AlH3(NEtMe2) adsorbed on α-cristobalite SiO2(101) with 4.9 single silanols per nm², coverage 0.61 per nm², intact
functional: r2SCAN+rVV10
net Bader charge of the adsorbate: 0.12 e
adsorption-induced vacuum level shift: -0.59 eV

MoCl$_5$ on CH$_3$-precovered Mo(110) (7.1 CH$_3$/nm²), 1.12 nm² cell
functional: rev-vdW-DF2
remark: the layer rearranges into a higher form than its reference, and a lower one may exist
net Bader charge of the adsorbate: -1.65 e
change in work function due to adsorption: 1.55 eV
highest harmonic wavenumber of the adsorbate: 365 cm⁻¹

CH$_3$N(CH$_2$)CH$_2$* on Cu(111)
functional: rev-vdW-DF2
net Bader charge of the adsorbate: -0.04 e
adsorbate-induced work function change, one adsorbate per 0.9 nm²: -1.07 eV
highest harmonic wavenumber of the adsorbate: 3093 cm⁻¹

CCC adsorbed on Si-terminated C54-TiSi2(111)
functional: rev-vdW-DF2
remark: the surface itself rearranges
net Bader charge of the adsorbate: -3.49 e
adsorbate-induced work function change, one adsorbate per 1.36 nm²: -0.07 eV
highest harmonic wavenumber of the adsorbate: 1241 cm⁻¹

NO–graphene adsorption complex (freestanding sheet), coverage 0.77 per nm², intact
functional: r2SCAN+rVV10
net Bader charge of the adsorbate: -0.03 e
adsorbate-induced work function change: 0.05 eV
adsorbate spin magnetic moment from Hirshfeld partitioning (absolute value): 0.99 μ_B

W(CH3C(CH2)(CH3)N) adsorbed on Si-terminated tetragonal WSi2(112)
functional: rev-vdW-DF2
net Bader charge of the adsorbate: -0.42 e
adsorbate-induced work function change, one adsorbate per 1.24 nm²: -0.29 eV
highest harmonic wavenumber of the adsorbate: 3021 cm⁻¹

SiH$_4$ adsorbed on chlorinated rutile TiO$_2$(110) with 2.6 terminal and 2.6 bridging Cl per nm², coverage 0.87 per nm², intact
functional: r2SCAN+rVV10
remark: at best metastable, as a reacted form is lower in r2SCAN+rVV10
net Bader charge of the adsorbate: 0.06 e
adsorption-induced vacuum level shift: -0.30 eV

CF$_3$CO* on Rh(111)
functional: rev-vdW-DF2
net Bader charge of the adsorbate: -0.55 e
adsorbate-induced work function change, one adsorbate per 1.01 nm²: 0.36 eV
highest harmonic wavenumber of the adsorbate: 1205 cm⁻¹

CH$_3$C(N)NH$_2$* on Co(0001)
functional: rev-vdW-DF2
net Bader charge of the adsorbate: -0.36 e
adsorbate-induced work function change, one adsorbate per 0.85 nm²: -1.58 eV
highest harmonic wavenumber of the adsorbate: 3564 cm⁻¹

trimethylaluminium on clean TiN(100), coverage 0.86 per nm², intact
functional: r2SCAN+rVV10
net Bader charge of the adsorbate: 0.03 e
adsorbate-induced work function change: 0.30 eV

CH$_3$C(C)C(CH$_3$)CHO* on Ru(10-15)
functional: rev-vdW-DF2
net Bader charge of the adsorbate: -1.01 e
adsorbate-induced work function change, one adsorbate per 1.35 nm²: -0.38 eV
highest harmonic wavenumber of the adsorbate: 3041 cm⁻¹

adsorbed CH$_3$CCHC(CH$_3$)O on Si-terminated CoSi$_2$(111)
functional: rev-vdW-DF2
net Bader charge of the adsorbate: -1.54 e
adsorbate-induced work function change, one adsorbate per 1.12 nm²: -0.45 eV
highest harmonic wavenumber of the adsorbate: 3037 cm⁻¹